Simulation summary

formula	symmetry	case	theory	remark	result	expt.
a free-standing (10-10) film of 6 cation layers cut from wurtzite (P63mc) AlN	-	2×1 cell, with 3 H2O taken up on each face per 31 Å² cell	r²SCAN on r²SCAN+rVV10 geometries	the same calculation in r2SCAN+rVV10 missed its lab check	surface energy γ (mean of both faces, relative to the crystal and free H2O at 0 K) -1.7 J/m2; reaction energy per H<sub>2</sub>O taken up by the bare film (negative if exothermic) -2.690 eV	-
unsupported ultrathin film of rutile-phase SnO<sub>2</sub> (P42/mnm) consisting of 5 cation planes parallel to (110)	-	nothing adsorbed on either face	r²SCAN on r²SCAN+rVV10 geometries	not checked against measurements	surface energy γ (mean of both faces) 1.3 J/m2; E − E<sub>bulk</sub>(rutile, P42/mnm) 361.2 meV per cation; size of the vacuum-level shift from one face to the other 0.00 eV	-
Pca2_1 HfO<sub>2</sub> (010) slab in vacuum (8 cation layers)	-	polar axis: c, adsorbates: none	PBEsol on r²SCAN+rVV10 geometries	not checked against measurements	surface energy γ (mean of both faces) 1.9 J/m2; energy above the bulk monoclinic (P21/c) polymorph 453.4 meV per cation; energy of the parent bulk crystal relative to the bulk monoclinic (P21/c) phase 60.0 meV per cation; size of the vacuum-level shift from one face to the other 0.00 eV	-
vanadium disilicide (VSi<sub>2</sub>)	No. 180	(10-11) slab, outer planes as cut: VSi/V/VSi/Si at depths of 0.0/0.6/1.1/1.7 Å	r²SCAN+rVV10//rev-vdW-DF2	not checked against measurements	surface energy γ (at mid-range chemical potentials) 3.0 J/m2	-
unsupported ultrathin film of rutile-phase GeO<sub>2</sub> (P42/mnm) consisting of 4 cation planes parallel to (110)	-	uncapped, biaxial strain: +2%	r²SCAN+rVV10	not checked against measurements	surface energy γ (mean of both faces, relative to the equally strained crystal) 1.4 J/m2; energy relative to the bulk rutile (P42/mnm) phase without strain 460.4 meV per cation; energy of the equally strained crystal that it was cut from relative to the bulk rutile (P42/mnm) phase without strain 46.5 meV per cation; size of the vacuum-level shift from one face to the other 0.00 eV	-
vanadium trialuminide (VAl<sub>3</sub>)	No. 139	(211) slab, outer planes as cut: Al/Al/Al/V at depths of 0.0/0.4/0.8/1.2 Å, axes: 3.8 × 3.8 × 8.3 Å	rev-vdW-DF2	not checked against measurements	surface energy γ (at mid-range chemical potentials) 1.8 J/m2; surface energy γ (Al-poor limit) 1.9 J/m2; surface energy γ (Al-rich limit) 1.7 J/m2	-
PdAl	No. 198	(201) slab, outer planes as cut: Pd/Pd/Pd/Pd at depths of 0.0/0.2/0.6/0.8 Å	optB88-vdW//rev-vdW-DF2	not checked against measurements	surface energy γ (at mid-range chemical potentials) 2.0 J/m2	-
niobium trialuminide (NbAl<sub>3</sub>)	No. 139	(211) slab, outer planes as cut: Al/Al/Al/Nb at depths of 0.0/0.4/0.8/1.3 Å, axes: 3.8 × 3.8 × 8.6 Å	rev-vdW-DF2	not checked against measurements	surface energy γ (at mid-range chemical potentials) 1.9 J/m2; surface energy γ (Al-poor limit) 2.0 J/m2; surface energy γ (Al-rich limit) 1.7 J/m2	-
Ni<sub>2</sub>Al<sub>3</sub>	No. 164	(01-11) slab, outer planes as cut: Al/Al/Ni/Al at depths of 0.0/1.1/1.4/1.9 Å, axes: 4.0 × 4.0 × 4.9 Å	RPBE//rev-vdW-DF2	not checked against measurements	surface energy γ (at mid-range chemical potentials) 1.8 J/m2	-
unsupported ultrathin film of rutile-phase TiO<sub>2</sub> (P42/mnm) consisting of 4 cation planes parallel to (110)	-	nothing adsorbed on either face	PBEsol on r²SCAN+rVV10 geometries	not checked against measurements	surface energy γ (mean of both faces) 0.5 J/m2; size of the vacuum-level shift from one face to the other 0.00 eV	-
vacuum-separated ZrO<sub>2</sub> (111) slab containing 3 cation layers and constructed from the monoclinic structure (space group P21/c)	-	equilibrium in-plane lattice, per-area values based on the as-cut area, adsorbate-free	PBEsol on r²SCAN+rVV10 geometries	not checked against measurements	surface energy γ (mean of both faces) 1.2 J/m2; energy above the bulk monoclinic (P21/c) polymorph 597.4 meV per cation; size of the vacuum-level shift from one face to the other 0.00 eV	-
TiSi2	Fddd	(131) surface, outer planes as cut: TiSi2/TiSi/Si/TiSi2 at depths of 0.0/1.7/1.8/2.3 Å, axes: 4.8 × 8.3 × 8.5 Å	RPBE//rev-vdW-DF2	not checked against measurements; the surface reconstructs far from this termination	surface energy γ 1.9 J/m2	-
a free-standing (110) film of 6 cation layers cut from non-polar orthorhombic (Pbcn) Hf0.5Zr0.5O2	-	indexed on a 5.0 × 5.7 × 5.2 Å cell, Hf and Zr in alternate planes, bare	one-shot HSE06 on r²SCAN+rVV10 orbitals and geometries	not checked against measurements	surface energy γ (mean of both faces) 1.4 J/m2; energy above the bulk monoclinic (P21/c) polymorph 372.5 meV per cation; energy of the parent bulk crystal relative to the bulk monoclinic (P21/c) phase 82.6 meV per cation	-
a free-standing (210) film of 14 cation layers cut from rock salt (Fm-3m) MgO	-	bare	r²SCAN+rVV10	not checked against measurements	surface energy γ (mean of both faces) 2.1 J/m2; energy relative to the bulk rock salt (Fm-3m) phase 360.0 meV per cation; size of the vacuum-level shift from one face to the other 0.00 eV	-
a free-standing (010) film of 10 cation layers cut from θ (C2/m) Al2O3	-	indexed on a 11.8 × 2.9 × 5.6 Å cell, bare	r²SCAN on r²SCAN+rVV10 geometries	not checked against measurements	surface energy γ (mean of both faces) 2.0 J/m2; energy relative to the bulk α (corundum, R-3c) phase 462.2 meV per cation; energy of the crystal that it was cut from relative to the bulk α (corundum, R-3c) phase 54.6 meV per cation; size of the vacuum-level shift from one face to the other 0.00 eV	-
Rh2Si	Pnma	(001) surface, outer planes as cut: Rh/Si/Rh/Rh at depths of 0.0/0.3/0.9/1.7 Å, axes: 5.5 × 3.9 × 7.4 Å	r²SCAN+rVV10//rev-vdW-DF2	not checked against measurements	surface energy γ 2.6 J/m2	-
diplatinum silicide (Pt<sub>2</sub>Si)	No. 139	(001) slab, outer planes as cut: Pt2/Si/Pt2/Si at depths of 0.0/1.5/3.0/4.5 Å, axes: 4.0 × 4.0 × 6.0 Å	r²SCAN+rVV10//rev-vdW-DF2	not checked against measurements	surface energy γ (at mid-range chemical potentials) 2.3 J/m2	-
Ti5Si3	P63/mcm	(0001) surface, outer planes as cut: Ti2/Ti3Si3/Ti2/Ti3Si3 at depths of 0.0/1.3/2.6/3.8 Å	RPBE//rev-vdW-DF2	not checked against measurements	surface energy γ (at mid-range chemical potentials) 1.9 J/m2	-
NiSi	Pnma	(111) surface, outer planes as cut: Ni/Si/Ni/Ni at depths of 0.0/0.2/1.0/1.2 Å, axes: 5.2 × 3.4 × 5.6 Å	rev-vdW-DF2	not checked against measurements; the surface reconstructs far from this termination	surface energy γ (at mid-range chemical potentials) 2.5 J/m2; surface energy γ (Si-poor limit) 2.5 J/m2; surface energy γ (Si-rich limit) 2.6 J/m2	-
copper (Cu)	No. 225	(221) slab, stepped surface with (111) terraces, unreconstructed	PBEsol	not checked against measurements	surface energy γ 1.8 J/m2	Cu (Fm-3m): mean surface energy 1.725 J/m² (crystal-vapor)
rhodium silicide (RhSi)	No. 62	(111) slab, outer planes as cut: Si/Rh/Rh/Si at depths of 0.0/0.8/1.1/1.9 Å, axes: 5.6 × 3.1 × 6.4 Å	RPBE//rev-vdW-DF2	not checked against measurements; the surface reconstructs far from this termination	surface energy γ 1.8 J/m2	-
CuAl2	I4/mcm	(310) surface, outer planes as cut: Al/Al/Al/Al at depths of 0.0/0.1/1.3/1.4 Å, axes: 6.0 × 6.0 × 4.9 Å	optB88-vdW//rev-vdW-DF2	not checked against measurements	surface energy γ (at mid-range chemical potentials) 1.1 J/m2	-
molybdenum (Mo)	No. 229	(901) slab, stepped surface with (100) terraces, unreconstructed	LDA on rescaled PBEsol geometries	not checked against measurements	surface energy γ 3.7 J/m2	Mo (bcc, Im-3m): mean surface energy 2.2 J/m²
titanium trialuminide (Al<sub>3</sub>Ti)	No. 139	(101) slab, outer planes as cut: Al/Al/Ti/Al at depths of 0.0/0.9/1.8/2.6 Å, axes: 3.8 × 3.8 × 8.6 Å	r²SCAN+rVV10//rev-vdW-DF2	not checked against measurements	surface energy γ (at mid-range chemical potentials) 1.9 J/m2	-
cobalt monosilicide (CoSi)	No. 198	(110) slab, outer planes as cut: Si/Si/CoSi/Co at depths of 0.0/0.4/1.0/1.6 Å	optB88-vdW//rev-vdW-DF2	not checked against measurements	surface energy γ (at mid-range chemical potentials) 2.1 J/m2	-
free-standing rock-salt (Fm-3m) GaN(100) slab with 6 cation layers	-	nothing adsorbed on either face	r²SCAN+rVV10	not checked against measurements	surface energy γ (mean of both faces) 1.4 J/m2; energy above the bulk wurtzite phase (P63mc) 1127.0 meV per cation; energy of the crystal that it was cut from relative to the bulk wurtzite (P63mc) phase 867.8 meV per cation; size of the vacuum-level shift from one face to the other 0.00 eV	-
RuAl	Pm-3m	(3 3 -1) surface, unreconstructed, vicinal to (110), second lowest-energy edge termination in PBEsol at midway chemical potentials, whose least coordinated atom is Ru with 7 neighbours, with 0.5 fewer Al atoms per period than the crystal and its terraces would have	r²SCAN+rVV10 on rescaled PBEsol geometries	not checked against measurements; run without spin, though a magnetic state lies lower	surface energy γ (chemical potentials midway between the pure elements' limits) 3.3 J/m2	-
a free-standing (100) film of 6 cation layers cut from β (C2/m) Ga2O3	-	indexed on a 12.2 × 3.0 × 5.8 Å cell, at -2% biaxial strain, bare	LDA on r²SCAN+rVV10 geometries	not checked against measurements	surface energy γ (mean of both faces, relative to the equally strained crystal) 0.7 J/m2; energy relative to the bulk β (C2/m) phase without strain 126.8 meV per cation; energy of the equally strained crystal that it was cut from relative to the bulk β (C2/m) phase without strain 3.1 meV per cation; size of the vacuum-level shift from one face to the other 0.00 eV	-
niobium disilicide (NbSi<sub>2</sub>)	No. 181	(11-21) slab, outer planes as cut: NbSi/Si/NbSi2/NbSi at depths of 0.0/0.1/0.4/0.8 Å	RPBE//rev-vdW-DF2	not checked against measurements	surface energy γ 1.8 J/m2	-
silver (Ag)	No. 225	(110) slab, without surface reconstruction	r²SCAN+rVV10 on rescaled PBEsol geometries	not checked against measurements	surface energy γ 1.3 J/m2	Ag (Fm-3m): mean surface energy 1.14 J/m² (crystal-vapour)
titanium monosilicide (TiSi)	No. 62	(210) slab, outer planes as cut: Ti2/Si2/Si2/Ti2 at depths of 0.0/0.1/1.8/1.9 Å, axes: 6.5 × 3.6 × 5.0 Å	RPBE//rev-vdW-DF2	not checked against measurements	surface energy γ 2.3 J/m2	-
free-standing rock-salt (Fm-3m) ZnO(100) slab with 8 cation layers	-	nothing adsorbed on either face	PBEsol on r²SCAN+rVV10 geometries	not checked against measurements	surface energy γ (mean of both faces) 0.7 J/m2; energy above the bulk wurtzite phase (P63mc) 330.7 meV per cation; energy of the crystal that it was cut from relative to the bulk wurtzite (P63mc) phase 226.5 meV per cation; size of the vacuum-level shift from one face to the other 0.00 eV	-